First-principles data

Formula; Symmetry; System; Method; Remark; Result
Ca2MgPd2 (010) surface; Immm; thickness t = 11.7 Å; r2SCAN; -; "nearest-neighbor distance averaged over all atoms 2.757 angstrom; film thickness t from the outermost nuclear positions 10.93 angstrom; closest atom–atom distance 2.591 angstrom"
Ba3Sc2WO9; P-3m1; -; r2SCAN; -; "calculated widest band gap in the vicinity of the Fermi level 2.902 eV; calculated ε(lowest unoccupied) − ε(highest occupied) 2.902 eV"
HgGa2Se2; C2/m; -; PBEsol; -; mean atomic volume 26.3 A^3/atom
SrMgPd; Pnma; (100) surface, 15.0 Å film; HSE06; doubtful; density of states within about 0.2 eV of the Fermi energy 0.436 states/eV per atom
FeCo3PtNi3; R-3m; neutral iron vacancy, 32-site supercell; HSE06; doubtful; net magnetic moment of the simulation cell (spin only) 44.43 Bohr magnetons
Al2AsN; Cm; -; PBEsol; -; mean atomic volume 15.4 A^3/atom
Tm2Pd2In; P4/mbm; -; r2SCAN; -; "density of states within about 0.2 eV of the Fermi energy 1.391 states/eV per atom; spin polarization P close to the Fermi level -65.77 %; largest local spin magnetic moment μ_spin 1.637 Bohr magnetons"
CaSnO3; P2_1/c; neutral oxygen vacancy (next to 2 Ca and 2 Sn), 40-atom supercell, elemental reference states; PBEsol; -; defect formation energy 4.21 eV